First-principles data

hybrid DFT (HSE06) predicts that a nearest-neighbor S_{As}–V_{As} pair in zinc blende gallium arsenide (μ_tot(q = +2) = 0 μB, μ_tot(q = +1) = 1 μB) (remark: one charge is never the lowest (negative U); the pair isn't bound at some charges; the carrier changes its orbital on the way; one vibration describes it poorly; such barriers missed their lab check, and real ones can be far lower) has a Marcus barrier height for electron trapping at the defect with charge +2 of 0.02 eV, a height of the crossing point above the initial-state minimum in the configuration coordinate diagram, hole capture at q = +1 of 0.00 eV and a Marcus barrier for hole capture in charge state +1 of 0.00 eV. DFT (r2SCAN) predicts that the P_{O} defect in monoclinic gallium oxide (4i Wyckoff site, 3 Ga neighbours, mean distance 1.87 Å) has a number of unpaired electrons in the +7 charge state of 0.0. transition-state theory with Eckart tunneling on ωB97M-V//ωB97X-D3(BJ) gives the ligand swap between BCl3 and Si(CH3)3(N(CH3)2) in the gas phase, forming BCl2N(CH3)2 + SiCl(CH3)3 (remark: not checked against measurements; overstated, as the saddle lies below the reactants) a log10 of the high-pressure-limit rate constant (cm³ molecule⁻¹ s⁻¹) at 100 °C of -17.0, a log10 of the high-pressure-limit rate constant (cm³ molecule⁻¹ s⁻¹) at 200 °C of -16.9, a log10 of the high-pressure-limit rate constant (cm³ molecule⁻¹ s⁻¹) at 300 °C of -16.8 and a log10 of the high-pressure-limit rate constant (cm³ molecule⁻¹ s⁻¹) at 400 °C of -16.7. HSE06 ΔSCF on r²SCAN+rVV10 geometries gives a surface O atom (bonded to 3 La, and to Si of the adsorbate; 0.6 Å above the adsorbate-free surface's top heavy atom) beside reacted SiCl4 (split into Cl3Si (on La and O) and Cl (on La)) on adsorbate-free hexagonal La2O3(0001) (at a coverage of 0.83/nm²) (remark: its lab check passed, but had no case like this; other products may be lower; a little less sure, as it converged slowly) an O 1s core-level binding energy (CLBE, from the surface's pre-adsorption vacuum level, aligned to one measured peak) of 536.06 eV. hybrid DFT (HSE06) predicts that substitutional nitrogen (N_O) near the interface in an amorphous HfO2-on-InGa3Zn2O8 stack, both layers amorphous (5.5 Å into the amorphous HfO2 from interface 1, at a site bonded to 4 Hf, Fermi level at the VBM of amorphous InGa3Zn2O8, against N2 molecules and O2 molecules) (remark: one site in one model; includes a wider rearrangement of the stack; not checked against measurements) has a formation energy (q = +3) of -2.43 eV, a formation energy (q = +2) of -0.31 eV and a formation energy (q = +1) of 2.71 eV. r²SCAN-D4//ωB97X-D3(BJ) predicts that the gas-phase dissociative electron attachment e⁻ + BCl2(NC4H8) → BCl2⁻ + NC4H8 (ligand: pyrrolidino) (remark: not checked against measurements) has a thermodynamic threshold (T = 0 K) of 3.90 eV. rev-vdW-DF2 gives a chemisorbed H atom on cyclopentadienyl-modified Ir(111) (1.2 ligands/nm²) (surface cell area 1.61 nm²) a d(H_ads–Ir_surf), shortest of 1.60 Å. hybrid DFT (HSE06) predicts that Ge on Al's site next to La on Al's site in alpha-Al2O3 (R-3c) (charge +2, spin 1/2, about C1 symmetry, nucleus: Al with 6 O at 1.78 to 2.24 Å, 2.24 Å from the atom with the most spin) (remark: the isotropic part lacks core polarization) has a smallest-magnitude principal value of the ²⁷Al hyperfine tensor of -19.4 MHz, a principal ²⁷Al hyperfine coupling of second-largest magnitude of -20.1 MHz and a largest-magnitude principal value of the ²⁷Al hyperfine tensor of -20.8 MHz. r²SCAN ΔSCF on r²SCAN+rVV10 geometries gives a P atom (bonded to 3 H, and to Hf of the surface) of intact adsorbed PH3 on monoclinic HfO2(001) after fluorination, with 7.6 F atoms/nm² in bridge sites (at a coverage of 0.95/nm²) (remark: its lab check passed, but had no case like this; one of several forms of this termination; the surface is metastable, as it has a lower form) a P 2p3/2 core-level binding energy (CLBE, from the surface's pre-adsorption vacuum level, aligned to one measured peak) of 137.17 eV. r²SCAN on r²SCAN+rVV10 geometries gives a C atom (in C2H6Al; bonded to 3 H and Al; one of 2 alike) of the adsorbed product of the step AlMe3 → AlMe2* + Me* on W(110) with half a monolayer of O adsorbed at three-fold hollows in a (2×1) pattern (at a coverage of 0.88/nm²) (remark: the product may have lower forms) a ground-state Bader charge of C of -0.74 e, an atoms-in-molecules (AIM) charge on C with the core vacancy present and its charge counted of -1.37 e, a ΔN_Bader of the adsorbate (core-hole state minus ground state, overestimates charge transfer) of 0.19 and a CLS_max − CLS_min for C 1s over like atoms (initial state) of 0.15 eV. r²SCAN+rVV10 predicts that the band of the antisymmetric C-H stretch of CH3 bonded to O (2 modes per cell) at the reacting site before the step OMe* → O* + CH3* (earlier: OMe is adsorbed alone) on bare Rh(111) (1.0 nm² cell) (remark: such values missed their lab check in r2SCAN+rVV10) has an intensity-weighted mean harmonic frequency of 3092 cm^-1, an anharmonic vibrational frequency in the Morse approximation of 2960 cm^-1 and a harmonic band position after H → D exchange of 2295 cm^-1. ωB97M-V/C-PCM//B3LYP-D4 gives oxidation of the Si-H bond of Si(SiH3)(OH)2-H by H2O2 in F⁻-containing aqueous solution, Si(SiH3)(OH)2-H modelling Si (+3 explicit H2O, [preassociated etchant] = 1 M, stepwise oxidation) (remark: this method missed its lab check) a ΔG(separated reactants → reactant complex) at 25 °C of 3.4 kJ mol⁻¹, a ΔG_TS1 vs. isolated reactants (Si–O bond making plus 2 H transfers, T = 25 °C) of 90.7 kJ mol⁻¹, a ΔG of the adduct intermediate with respect to the separate reactants at 25 °C of 34.8 kJ mol⁻¹ and a Gibbs energy ΔG of the post-reactive complex relative to the reactants at infinite separation (25 °C) of -438.7 kJ mol⁻¹. r²SCAN-D4//ωB97X-D3(BJ) gives the gas-phase F + SiH3N(CH3)2 abstraction product complex before dissociation into SiH2N(CH3)2 and HF (doublet state) (remark: not checked against measurements) a relative enthalpy at 298 K (vs. separated reactants) of -237.7 kJ mol⁻¹. r²SCAN with semicore states predicts that an O atom (bonded to 1 In, 1 Ga and 1 Zn at 1.82 to 2.13 Å) in amorphous indium gallium zinc oxide with an atomic ratio of In:Ga:Zn = 3:2:1 (pristine structure from quench run 8) (remark: such values missed their lab check; a learned potential made the glass) has a C_Q(¹⁷O) of 3.22 MHz. BEEF-vdW on rev-vdW-DF2 geometries predicts that an ordered monolayer of the phosphonic acid C12H11O3P (R-PO(OH)2 → RPO3H* + H*, R = biphenyl-4-yl, H* on a surface anion) on bare rutile TiO2(110) (3.49 molecules per nm², 2 per cell) (remark: this kind of calculation missed its lab check; sensitive to the slab's thickness; such changes were mostly too negative; protons moved, so the layer isn't quite the equation's product) has a work function change upon coating (vacuum level shift, no band bending) of -1.74 eV. HSE06 on r²SCAN geometries gives an In atom (bonded to 5 O; 3.42 Å from the defect) at an O vacancy with one H 2.5 Å away (charge -1; as H on metal; the missing O was bonded to 3 In; the metals nearest to the vacant site are In at 1.7 Å, In at 2.0 Å, In at 2.5 Å, In at 3.3 Å and In at 4.0 Å) in amorphous form of In2O3 (remark: such values missed their lab check, which had only other elements; a learned potential made the glass; it may ionize in a larger cell; metals trap two of the electrons, and in HSE06 such forms are almost never as stable as charge +1) a ¹¹⁵In quadrupolar coupling constant C_Q of 329 MHz. LAK on r²SCAN geometries predicts that an In atom (bonded to 5 O at 2.05 to 2.22 Å) in amorphous indium gallium zinc oxide with an atomic ratio of In:Ga:Zn = 2:1:3 (pristine structure from quench run 5) (remark: such values missed their lab check, which had only other elements; a learned potential made the glass) has a ¹¹⁵In quadrupolar coupling constant C_Q of 216 MHz. rev-vdW-DF2//r²SCAN+rVV10 gives the reaction O-H* + GaCl3 → O-GaCl2* + HCl (first ligand exchange) on hydroxylated rutile SnO2 (110) surface with terminal and bridging OH densities of 4.7 and 4.7 nm⁻² respectively (1.29 nm² surface cell) (remark: r2SCAN+rVV10 missed its lab check on barriers; a lower path may exist; other bonds change too; sensitive to the slab's thickness) a surface reaction barrier from the adsorbed reactant, E_act of 1.18 eV and a ΔE‡_overall, largest rise from any state to a subsequent one, desorption step included of 1.32 eV. r²SCAN+rVV10//rev-vdW-DF2 predicts that Al(N(CH3)2)3 adsorbed on Al/Ni-terminated NiAl(110) precovered with 2.4 Me-amd per nm² (1.64 nm² cell, Me-amd: N,N'-dimethylacetamidinate) (remark: the same calculation in rev-vdW-DF2 missed its lab check on clean surfaces) has a binding energy to the surface (negative if bound) of -1.86 eV and a shift in adsorption energy vs. the clean surface (positive if weaker) of 0.90 eV. DFT (r2SCAN) gives Fe diffusion via vacancies in hafnium nitride (Fm-3m) (substitutional on the Hf site, paired with V_Hf) a Bader charge of Fe in the lowest-energy configuration of 1.01 e, a Fe magnetic moment in the lowest-energy configuration of 3.10 μ_B, a relaxation volume in the lowest-energy state of -5.4 Å3 and a shortest Fe-N distance in the lowest-energy state of 2.24 Å. ωB97X-D3(BJ) gives the transition state of the gas-phase protolysis NbH3Cp2 + HCl → NbH2Cp2Cl + H2 (on the singlet potential energy surface) a modulus of the imaginary frequency ω‡ of 486 cm^-1, a r_Nb–H (extra reactant–reactant bond) of 2.54 Å, a Mayer bond order of the additional Nb–H bond between the two reactants of 0.15 and a sum of Hirshfeld charges on the atoms of the first reactant of 0.52 e. RPBE ΔSCF on r²SCAN+rVV10 geometries predicts that a surface Ni atom (bonded to 5 Si, and to Mg of the adsorbate; 0.1 Å below the adsorbate-free surface's top heavy atom) beside adsorbed MgCp2 (with a ligand detached from its metal) on clean NiSi(010) surface (indexed in Pnma with b as the shortest axis) (at a coverage of 0.89/nm²) (remark: its lab check passed, but had no case like this; the thin slab distorts; the surface is metastable, as it has a lower form; partly dissociated, with a bond stretched by over 18%; at best metastable, as a reacted form is lower) has a ΔBE(Ni 2p3/2) vs. the substrate peak of -0.55 eV. r²SCAN+rVV10 gives the band of the bend of OH bonded to Mg and Si (mixed with the motion of the slab's own bonds; one mode per cell) at the reacting site after the step Mg-O-H* + Hf(NMe2)4 → Mg-O-Hf(NMe2)3* + HNMe2 (earlier: MgCp2 binds at O-H and loses Cp as CpH, then H2O replaces the grafted group's Cp with OH, releasing CpH) on α-cristobalite SiO2(101) slab bearing 4.9 single silanols (≡Si-OH) per square nanometer of surface (cell area 1.6 nm²) (remark: the product may have lower forms) an assigned motion's contribution to the vibrational band of 75 %. DFT-PBEsol gives Au migration by the vacancy mechanism in hcp Co (P63/mmc) (path: the lowest for long-range travel, on Co's site, paired with a vacancy of Co) (remark: a rival form or path lies close; the same calculation in RPBE missed its lab check) a pressure derivative of the migration barrier, dE_m/dP of 1.7 Å3, a dE_m/dε for in-plane biaxial strain, (001) plane (ε > 0 in tension) of -22 meV/%, a lowest (signed) strain coefficient of the migration energy among orientations, under uniaxial tension along [100] of -45 meV/% and a largest (most positive) strain coefficient of the migration energy among orientations, under uniaxial tension along [100] of 53 meV/%.